We ran PBE on a sheet of HfS2 (+1% uniaxial strain along a shortest lattice vector) and found that its electron affinity χ is 5.07 eV.

When an atomically thin sheet of Se2W is calculated with PBEsol+SOC, the electron affinity χ is 3.69 eV.

When a sheet of LuNbN2Br2 (on the lattice of ScNbN2Br2) is calculated with HSE06 (remark: doubtful), the electron affinity χ is 5.56 eV.

When a sheet of In2SeS is calculated with PBE0@PBE, the electron affinity χ is 3.17 eV.

We ran r2SCAN on an atomically thin sheet of HfSTe (+0.5% biaxial strain in its plane) and found that its electron affinity χ is 4.58 eV.

When a sheet of In2TeSe is calculated with PBE+D3(BJ) (remark: doubtful), the electron affinity χ is 4.13 eV.

We ran r2SCAN on a sheet of InGaS2 (remark: doubtful) and found that its electron affinity χ is 4.23 eV.

When an atomically thin sheet of As3P3Pb2Si4 (on the lattice of Si4Ge2As3P3) is calculated with HSE06@PBE (remark: doubtful), the electron affinity χ is 3.83 eV.

We ran LDA on an atomically thin sheet of Sb2SnTe4 (+1.6% biaxial strain in its plane) and found that its electron affinity χ is 4.70 eV.

When an atomically thin sheet of Bi2STe2 is calculated with RPBE+D3, the electron affinity χ is 4.39 eV.

When an atomically thin sheet of GaSe (on the lattice of GaTe) is calculated with HSE06@PBE, the electron affinity χ is 4.39 eV.

When an atomically thin sheet of SSeW is calculated with optB88-vdW (remark: doubtful), the electron affinity χ is 3.56 eV.